Calculated properties

According to HSE, Bi15Mg32NbO72 (P3) has a calculated band gap with SOC of 2.94 eV. According to r²SCAN, Co3Mn5 (P4/mmm) has a net magnetic moment μ of 1.68 μ_B/atom. At the r²SCAN level, KAs (P212121) shows a formation energy of -0.60 eV atom⁻¹. In experiments on KAs (P212121), the formation enthalpy is -102.9 kJ/mol (298 K). According to HSE, RhBO3 (R-3c) has a mean atomic volume of 8.9 Å³/atom. At the HSE level, β-tin difluoride (P212121) shows a calculated smallest direct band-gap energy Eg,dir of 4.87 eV and a calculated band gap with SOC of 4.15 eV. At the r2SCAN+rVV10 level, GaSmSb2 (C2221) shows a formation energy of -0.77 eV atom⁻¹. At the r²SCAN level, Ir2Ni3 (R-3m) (spin polarisation off) shows a mean atomic volume of 12.2 Å³/atom. According to r²SCAN, CaLaNi2 (Amm2) has a formation energy of -0.17 eV atom⁻¹. At the the study of adsorption in BEEF-vdW (on RPBE's structures) level, CuPd6Mn2(301) surface (P42/mnm) shows a Bayesian error estimate for the OH adsorption energy (BEEF-vdW) of 0.37 eV. At the r2SCAN+rVV10 level, Zr4SiC2(023) surface (Cmcm) shows a workfunction of 3.62 eV. According to r²SCAN, a Br interstitial in Sc2Ba2O5 (Pbam) has a change in total magnetization of the cell upon insertion of one Br atom of 1 μB. At the r²SCAN level, AlFeB (Pmma) shows a mean atomic volume of 9.7 Å³/atom. At the r²SCAN level, Al3Zr5C(21-31) surface (P63/mcm) shows an E_surf of 1.91 J/m^2. At the r²SCAN level, K3Ta3O12B2 (P-62m) shows a calculated density of 5.54 g/cc, a formation energy ΔEcp relative to the most competing phases of -16 meV per atom and an E_coh per atom of 6.51 eV atom⁻¹. Experiment gives it a density of 5.61 g/cm³ (single crystal, measured density). At the derived from HSE06, and from the study of doping limits (r2SCAN+rVV10, against HSE06's band edges) level, rock-salt MgSe (Fm-3m) shows a width of the Fermi-level window between the doping limits of 3.14 eV. At the r²SCAN level, the (100) surface of Sr2Si5N8 (Pmn21) shows an ionization potential (IP) of 5.41 eV. At the r²SCAN level, V2PdO6(021) surface (C2/c) shows an E_surf of 0.42 J/m^2. At the r2SCAN+U level, InCo5Ca24O36 (P-3) shows a mean atomic volume of 12.3 Å³/atom. At the r²SCAN level, Ga4NiLu (Cmcm) shows a calculated density of 8.71 g/cc, a formation energy ΔEcp relative to the most competing phases of -2 meV per atom, an E_coh per atom of 3.90 eV atom⁻¹ and a N(EF) of 0.27 per eV per atom. According to r²SCAN, CuTi3(111) surface (P4/mmm) has an E_surf of 2.09 J/m^2. At the r²SCAN level, Th5CSb3 (P63/mcm) shows a formation energy of -0.91 eV atom⁻¹. According to r2SCAN+rVV10, TlCs4I5 (I4) has a calculated density of 4.24 g/cc, a formation energy ΔEcp relative to the most competing phases of 46 meV per atom and an E_coh per atom of 2.80 eV atom⁻¹. According to r²SCAN, Sn3Ti12HfO32(21-1) surface (C2) has an E_surf of 1.25 J/m^2. At the r²SCAN level, β-Dy2B4O9 shows a modulus of rigidity (G) of 93 GPa and a Young's modulus of 235 GPa. At the the study of adsorption in BEEF-vdW (on RPBE's structures) level, the (211) surface of Ta2Co (I4/mcm) shows a σ_BEEF-vdW(ΔE_ads(H)) of 0.06 eV. According to r2SCANh, Sn3GeO5 (P21) has a net magnetic moment μ of 0.00 μ_B/atom. According to r²SCAN, Fe5Mn24(001) surface (Fmm2) has an Ead of O using r²SCAN of -1.81 eV, an Ead of N using r²SCAN of -1.70 eV and a r²SCAN adsorption energy difference ΔE_N* − ΔE_O* of 0.113 eV. According to r²SCAN, interstitial P in NiPtSi2 (P21/m) has a volume change on inserting one P atom of 17.5 Å³ and a change in total magnetization of the cell upon insertion of one P atom of 0.00 μB. According to r2SCAN+rVV10, AlSc2(21-30) surface (P63/mmc) has a workfunction of 3.73 eV. At the r2SCAN, an upper bound level, Bi2Ba2O5 (P21/c) shows a polar well depth of 0.0 meV per atom and a polarization switching barrier of 0.0 meV per atom. According to r2SCAN+rVV10, SnPd2Ca2 (C2/c) has an incompressibility of 68 GPa. At the r2SCAN+D4 level, Er2CI2 (P-3m1) shows a calculated density of 7.54 g/cc and a formation energy ΔEcp relative to the most competing phases of -14 meV per atom.